First-principles data

W substituting for Al at the coincidence interface of NiAl(110) with bcc Ta(110), most stable site, 1 solute atom per 0.70 nm² of interface area, commensurate at 2:3 surface cells, rotation 0°, ε(Ta) = 0.1% and 0.1%
functional: DFT (r2SCAN)
remark: an idealized interface, with no sites tried inside the Ta
nearest Ni neighbour distance from the W solute: 2.46 angstrom
nearest Ta neighbour distance from the W solute: 2.62 angstrom
nearest Al neighbour distance from the W solute: 2.87 angstrom
net Bader charge of the W solute: 0.01 e
volume of the Voronoi polyhedron around the W solute: 13.3 Å3